DFT results

| crystal | system | functional | remark | increase in the adsorbate's Bader electron population with the core hole (an overestimate of the charge transfer) |
|---|---|---|---|---|
| hydroxylated anatase TiO2(001), with 4.7 terminal OH per nm² | O atom (in Cl2HOTi; bonded to H and Ti, and to Ti of the surface) of the adsorbed product of the step O-TiCl3* + H2O → O-TiCl2(OH)* + HCl (earlier: TiCl4 binds at O-H and loses Cl as HCl), coverage 0.78 per nm² | r²SCAN on r²SCAN+rVV10 geometries | the real surface's full reconstruction is left out; the product may have lower forms | 0.31 |